Computed values

Crystal  System  Method  Remark  Mean F-Y ICOHP (added F bonded to 3 Y) [eV]  Mean F-Y bond order ICOBI (added F bonded to 3 Y)
surface obtained by adsorbing 4.6 HF per nm² on the bare (111) face of bixbyite-structured Y2O3  A = 1.94 nm² per surface cell  r²SCAN+rVV10  a rebuilt layer, which a real surface needn't reach; from a provisional projection  -2.36  0.24